Computed values

LAK on r2SCAN geometries predicts that a Zn atom (neighbours O at 1.91, 1.94, 2.09, 2.17 and 2.29 Å; nearest metal Ga at 2.95 Å; 4.87 Å from the defect) at an O vacancy holding one H (charge 0; as H on metal; the missing O was bonded to 1 In, 1 Ga and 2 Zn; nearest metals Ga at 1.8 Å, Zn at 2.1 Å, In at 2.4 Å, Zn at 2.5 Å and Ga at 3.5 Å) in amorphous InGaZnO4 (cooled at 3 K/ps) (remark: a learned potential made the glass; it may ionize in a larger cell; this form is never the stable one in HSE06) has a s-like net spin within the atom's PAW radius of 0.005 electrons, an on-site p spin magnetisation within the PAW radius of 0.003 electrons and a spin-up minus spin-down d occupation in the atom's PAW sphere of 0.001 electrons.